Simulation summary

| Compound | Space group | Theory | Remark | ΔHf [eV atom⁻¹] |
|---|---|---|---|---|
| Be3CuSe2Te2 | C2 | r2SCAN | - | -0.5 |
| Ga4TeSeS2 | Cm | r²SCAN+rVV10 | doubtful: it includes the strain energy of another functional's geometry | -0.6 |